Simulation summary

When ordered Sc0.375In0.375Ga0.25N (P2/m) is calculated with r2SCAN+D3(BJ), the E_f is -0.85 eV per atom.

We ran DFT (LDA) on Zr2GaC (R3m) and found that its E_f is -0.79 eV per atom.

When ordered BaGaTa0.5Nb0.5O5 (P-1) is calculated with DFT-r2SCAN, the E_f is -2.86 eV per atom.

We ran DFT-HSE06 on N2TaTi (Cmc21) and found that its E_f is -1.36 eV per atom.

We ran r2SCAN+rVV10 on TiAuNiAl (F-43m) and found that its E_f is -0.48 eV per atom.

When GaIr2Ta (I4/mmm) is calculated with DFT-HSE06, the E_f is -0.79 eV per atom.

We ran AM05 on AgRhTe2 (R-3m) and found that its E_f is -0.04 eV per atom.

When NiO3Pb (R-3) is calculated with r2SCAN+rVV10, the E_f is -1.09 eV per atom.

We ran DFT-HSE06 on TeSeO4 (Ima2) and found that its E_f is -0.81 eV per atom.

We ran PET-OMat-S (machine-learned potential) on CdFe9Zn2 (Cmmm) and found that its E_f is 0.14 eV per atom.

When Ba3MoS6 (C2/m) is calculated with DFT-PBEsol, the E_f is -1.34 eV per atom.

When Mg2AuAg (Fm-3m) (started as I4/mmm) is calculated with DFT-HSE06 (remark: doubtful: it includes the strain energy of another functional's geometry), the E_f is -0.43 eV per atom.

We ran DFT (LDA) on BeHgMg2Te4 (R3m) and found that its E_f is -0.47 eV per atom.

We ran r2SCAN+SOC on HfNbTi2C4 (Cmmm) and found that its E_f is -0.98 eV per atom.

When AsRhTi (F-43m) is calculated with DFT-r2SCAN, the E_f is -1.02 eV per atom.

When InGa3As3Sb (P3m1) is calculated with PET-MAD-S 1.6 (machine-learned potential), the E_f is -0.34 eV per atom.

We ran DFT-HSE06 on CaIr2SiSn (I4mm) and found that its E_f is -0.78 eV per atom.

When Br2Pb3S2 (C2/m) is calculated with AM05 (remark: doubtful: it includes the strain energy of another functional's geometry), the E_f is -0.69 eV per atom.

We ran DFT (LDA) on HgAsP (R3m) (remark: doubtful: it includes the strain energy of another functional's geometry) and found that its E_f is 0.12 eV per atom.

When Si5Sn (P3m1) is calculated with DFT-r2SCAN, the E_f is 0.11 eV per atom.

We ran r2SCAN+D4 on ordered Hg0.75Cd0.25Se0.5Te0.5 (R3m) and found that its E_f is -0.31 eV per atom.

We ran DFT-HSE06 on CoInPtSc (F-43m) and found that its E_f is -0.90 eV per atom.

When Pt4GeSi (P4/mmm) is calculated with AM05, the E_f is -0.59 eV per atom.

When CuPtSc (Cmcm) is calculated with N12, the E_f is -0.72 eV per atom.